First-principles data

Calculations on the W(110)/wz-Al0.67Sc0.33N(0001)/W(110) heterostructure under short-circuit conditions (8 cation monolayers, alloy ordered with zigzag chains of the minor cation, misfit taken up by straining the bcc W, atomically abrupt interfaces, no domain walls) with PBEsol with a finer k-mesh on r2SCAN+rVV10 geometries (remark: the same calculation in r2SCAN+rVV10 missed its lab check; includes any change in the interface's bonding) yield a ΔΦB for electrons (P away from electrode − P toward electrode) of -0.46 eV.

Calculations on a shorted capacitor of wurtzite Al0.67Sc0.33N (0001) between Al(111) electrodes (8 cation planes thick, ordered alloy with zigzag chains of the rarer cation, fcc Al strained to fit the film, abrupt single-domain model, with 1/3 H added for each outermost cation at its top interface, at the top electrode) with TASK on r2SCAN+rVV10 geometries (remark: the same calculation in r2SCAN+rVV10 missed its lab check; an electrode reconstructed; includes any change in the interface's bonding) yield a ΔΦB for electrons (P away from electrode − P toward electrode) of 0.05 eV.